Simulation summary

* BaNi2P2 (I4/mmm): DFT-r2SCAN number of 5p electrons per barium atom in filled states 6.0, centroid of the occupied Ba 5p PDOS (E_F = 0) -13.80 eV, number of 3d electrons per nickel atom in filled states 8.9, centroid of the occupied Ni 3d PDOS (E_F = 0) -2.55 eV, number of 3p electrons per phosphorus atom in filled states 4.1, centroid of the occupied P 3p PDOS (E_F = 0) -4.00 eV
* IrSi2Y (Cmcm): DFT-r2SCAN G 45.1 GPa, modulus of elasticity 122 GPa, Poisson's ratio 0.36, mass density 7.83 g/cc, incompressibility K 139 GPa, elastic anisotropy index Aᵁ 0.36
* CaRuZn3 (Cmcm): DFT-r2SCAN (remark: elastically unstable) C44 -17.7 GPa, C55 28.7 GPa, C66 53.2 GPa
* Al3Pt4Sc (R-3m): DFT-r2SCAN Bader volume averaged over Sc sites 10.5 Å³, Bader volume averaged over Pt sites 24.7 Å³, Bader volume averaged over Al sites 5.3 Å³
* Hg2As3Br (C2/c): r2SCAN+rVV10 d_NN(As–As) 2.43 Å, d_NN(Hg–As) 2.54 Å, d_NN(Hg–Br) 3.15 Å
* In7Se10 (R32): r2SCAN with spin–orbit coupling magnitude of the valence-band spin splitting 0.00 meV, coefficient α of the SOC-induced valence-band spin splitting 0.05 eV Å, conduction-band spin splitting 0.00 meV, spin-splitting parameter α of the conduction band 0.12 eV Å
* Bi2BrIO2 (P4mm): r2SCAN+rVV10 electron effective mass in the ab plane 0.25 m0, c-axis electron effective mass 2.0 m0
* CaLaO6Ti2 (Pc): r2SCAN+U shifted to the HSE06 gap refractive index at 589 nm normal to the ab plane 0.56, refractive index along the b axis at 589 nm 1.37, refractive index at 589 nm for light polarized along a 1.44
* As4HfPd4Zr2 (Pm): DFT-r2SCAN Hf-5d N(E_F) per eV per Hf atom 0.18, Zr-4d N(E_F) per eV per Zr atom 0.17, Pd-4d N(E_F) per eV per Pd atom 0.062, As-4s N(E_F) per eV per As atom 0.004, As-4p N(E_F) per eV per As atom 0.060
* LiYOTe (P4/nmm): DFT-r2SCAN effective mass of electrons 1.00 m0
* In4B6O15 (R3): r2SCAN shifted to the HSE06 gap refractive index for 589 nm light polarised normal to the c axis 1.63, real part of the refractive index for E ∥ c at 589 nm 1.65
* Cu2Ga2Sr3 (Pbcm): DFT-r2SCAN avg. Bader charge (Sr) 1.24 e, avg. Bader charge (Cu) -0.73 e, avg. Bader charge (Ga) -1.13 e